DFT results

## rhombohedral tetracesium lead hexabromide
revPBE+D3 results
remark: the highest polar mode's
Γ-point TO mode frequency: 102 cm⁻¹

## galena (PbS) (Fm-3m)
rVV10 results
Γ-point TO mode frequency: 61.8 cm⁻¹
experiment: zone-centre TO phonon = 65.3 cm⁻¹ (300 K)

## B3 aluminum phosphide
BLYP results
Γ-point TO mode frequency: 413 cm⁻¹
experiment: zone-centre TO phonon = 54.6 meV (300 K)

## rock-salt europium selenide
PET-OMat, harmonic, on a structure that the potential relaxed and DFT didn't results
Γ-point TO mode frequency: 129 cm⁻¹
experiment: zone-centre TO phonon = 127.8 cm⁻¹ (cubic, 300 K, IR measurement)